Within r²SCAN, RbAgO (rubidium silver oxide) in I4/mmm is found to have a density of 4.75 g/cm³, an energy above competing phases of -72 meV/atom and a cohesive energy of 3.00 eV/atom.
The (110) surface of TaNi2Ru in Cmcm was studied in r²SCAN, where its work function equals 4.83 eV.
Within r2SCAN+rVV10, HfNbB4 (hafnium niobium boride) in Immm is found to have a density of 9.17 g/cm³, an energy above competing phases of -4 meV/atom, a cohesive energy of 7.38 eV/atom and a states at Fermi level of 0.23 per eV per atom.
The (010) surface of Nb3AlC in Cmcm was studied in r²SCAN, where its surface energy equals 2.63 J/m².
CuIn3Se5 (copper indium selenide) in P1 was studied in r2SCAN+rVV10, where its volume equals 26.7 Å³ per atom.
InGa2N3 (indium gallium nitride) in Cmc21 was studied in HSE06 with spin-orbit coupling where it matters, at 300 K, where its density-of-states mass of the holes in HSE06 equals 1.98 mₑ.
Within r2SCAN+rVV10, the Nd-Ag-In-Sn compound Nd2Ag2InSn in P3m1 (remark: 4f moments left out) is found to have a net magnetic moment of 0.00 μB per atom.
Zr5Sn3C (zirconium tin carbide) in P63/mcm was studied in r²SCAN, where its bulk modulus equals 120 GPa.
The Br interstitial in α-O5TiY2 was studied in the study of a defect (r2SCAN, against HSE06's band edges), where its defect's formation energy in mid-gap, under the growth that favours it equals 2.70 eV and its interstitial's formation energy in mid-gap, from its element equals 1.62 eV.
Fe3Mg4O48P16Sn in P-1 was studied in r2SCAN+U, where its volume equals 12.4 Å³ per atom.
ZrMoO4 in P2/c was studied in r2SCAN+rVV10, where its largest atomic moment equals 1.06 μB, its magnetisation equals 0.33 T and its lead of parallel spins over the best other order equals 2 meV per magnetic atom.
Fe3NiSi (iron nickel silicide) in C2/m was studied in r²SCAN, where its largest atomic moment equals 2.76 μB, its magnetisation equals 1.68 T, its size of the spin polarisation at Fermi level equals 24 % and its lead of parallel spins over the best other order equals 33 meV per magnetic atom.
Sr3Ga2As4 (strontium gallium arsenide) in C2/c was studied in HSEsol, where its calculated least direct gap equals 1.42 eV, its density equals 4.93 g/cm³ and its energy above competing phases equals -7 meV/atom. As measured, Sr3Ga2As4 (C2/c) has a density of 4.847 g/cm³ (single crystal, 200 K, calculated from X-ray cell).
Within r2SCAN+rVV10, Zn2Sn2As3P in C2 is found to have a calculated band gap of 0.58 eV.
La2Bi in I4/mmm was studied in r2SCAN+rVV10, where its surface energy of the lowest termination of the easiest face equals 0.77 J/m² and its work function of the lowest termination of the easiest face equals 2.44 eV.
Within r2SCAN+rVV10, the (10-10) surface plane of Ba-Pd-Cu compound BaPd3Cu2 in P6/mmm is found to have a work function of 2.58 eV.
Within the study of a defect in HSE06 (with r2SCAN's lattice and size correction), a Mg substitutional on Bi in Bi2O2S in Pnnm is found to have a defect's donor level by HSE06, below the conduction-band bottom of 0.59 eV, a defect's acceptor level by HSE06, above the valence-band top of 1.05 eV and a defect's deepest level by HSE06, from the nearer band edge of 0.59 eV.
Within r2SCAN+rVV10, the (10-12) surface of Sc10In3Te3 in P-62m is found to have a surface energy of 1.18 J/m².
Interstitial H in PrMg5 in P6/mmm was studied in r²SCAN (remark: 4f moments left out), where its binding energy of one added H atom equals 0.32 eV, its volume that one added H atom takes up equals -1.1 Å³ and its change of the cell's net moment with one H atom added equals 0.00 μB.
Within r²SCAN, BiAs (bismuth arsenide) in R3m is found to have a formation energy of -0.03 eV per atom.
Ti2Pd9Sb (titanium palladium antimonide) in P4/mmm was studied in r²SCAN, where its net magnetic moment equals 0.00 μB per atom.
Au2BiSb3 (gold bismuth antimonide) in R-3 was studied in r²SCAN, where its formation energy equals -0.04 eV per atom.
PbTe2 in I4/mcm was studied in PBEsol, where its density equals 7.97 g/cm³, its energy above competing phases equals 55 meV/atom and its states at Fermi level equals 0.14 per eV per atom.
The (001) surface plane of BaGa2GeS6 in P1 was studied in r²SCAN (remark: may be polar), where its surface energy equals 0.55 J/m².
AsSeZr in Immm was studied in r²SCAN, where its formation energy equals -1.28 eV per atom.
Within r²SCAN, the (113) surface plane of Sr-Pd-Sn compound Sr2PdSn6 in Cmce is found to have a surface energy of 0.74 J/m².
the Y-Zr-Bi compound YZrBi in I4/mmm (compare: mixture) was studied in RPBE, where its volume in RPBE equals 27.39 Å³ per atom, its formation energy in RPBE equals -0.548 eV per atom and its largest moment on an atom in RPBE equals 0.00 μB.
Within r2SCAN+rVV10, Sr2PdGa in R3m is found to have a shear modulus of 7 GPa and a Young's modulus of 18 GPa.
Li2PtO2 (lithium platinum oxide) in Immm was studied in derived from r2SCAN, and from the RPA on the lowest face (on RPBE's orbitals, with r2SCAN's relaxation), where its Griffith toughness by the RPA equals 0.42 MPa √m.
CuHf7Zr8O32 (copper hafnium zirconium oxide) in I-42m was studied in r²SCAN, where its shear modulus equals 24 GPa and its Young's modulus equals 69 GPa.
Within r²SCAN, the (211) surface plane of B2 AlRh is found to have a surface energy of 2.29 J/m².
The (111) surface plane of Ga3N20NiO56 in P1 was studied in r2SCAN+rVV10 (remark: may be polar), where its surface energy equals 0.27 J/m².